optB86b-vdW predicts that a stack of two identically oriented PtSe2 monolayers in the AbC BcA arrangement (stacking written from the bottom layer up, anion sites capitalized) (remark: not checked against measurements; sensitive to the choice of valence shells) has a ΔE_stack vs. AbC AbC of 52.01 meV per unit cell and a distance from the top atomic plane of the lower layer to the bottom atomic plane of the upper layer of 3.056 Å.